Simulation summary

crystal & symmetry & system & functional & separation of the indium–phosphorus neighbours most extended by the load when sheared to 37.1% strain [Å] & separation of the indium–phosphorus neighbours most extended by the load when sheared to 38.5% strain [Å] & separation of the indium–phosphorus neighbours most extended by the load when sheared to 39.4% strain [Å] \\
\hline
InP & F$\bar{4}$3m, no. 216 & ordered alloy with Si substituting for 1 of 8 In atoms, charge-neutral In$_{7}$SiP$_{8}$ cell with F$\bar{4}$3m symmetry, sheared on the (111) plane in the [11$\bar{2}$] direction, remaining stresses relaxed to zero & DFT (r2SCAN) & 2.768 & 2.791 & 2.810 \\